First-principles data

formula & symmetry & system & functional & remark & result \\
\hline
CaMgIn & P4/nmm & (100) surface, 13.3 Å film & r2SCAN meta-GGA & - & E_vac − E_F 3.3 eV \\
Y3LaO6 & R-3 & - & GGA-PBEsol & - & formation energy per atom -3.5 eV/atom \\
intermetallic MoFeIr6 & P4/mmm, No. 123 & neutral vacancy on the Mo sublattice, 32-atom cell & r²SCAN+rVV10 & not the ground state & electronic density of states near the Fermi level (within about 0.4 eV) 0.776 states/eV per atom; spin polarization P close to the Fermi level 13.29 %; largest atomic spin magnetic moment 3.360 μ_B \\
TaVMoC2 & R3m & (11-20) surface, 9.1 Å film & HSE06 hybrid DFT & - & E_vac − E_F 3.7 eV \\
PtPdTe2Se2 & P21/c & - & GGA-PBEsol & - & frequency of the lowest Γ-point optical mode (negative values denote imaginary frequencies) 51.73 1/cm \\
Ag4Zn5 & I4/mmm & (100) surface, 8.2 Å film & HSE06 hybrid DFT & - & E_vac − E_F 4.0 eV \\
pyrite-type FeTe2 & Pa-3 & (001) surface, 6.2 Å film & HISS & doubtful: this k-mesh is coarse for a metal & E_vac − E_VBM 6.0 eV \\
intermetallic Nb5Co4Ru2Pt & Imm2, No. 44 & - & DFT-LDA & doubtful: it includes the strain energy of another functional's geometry & formation energy per atom -0.2 eV/atom \\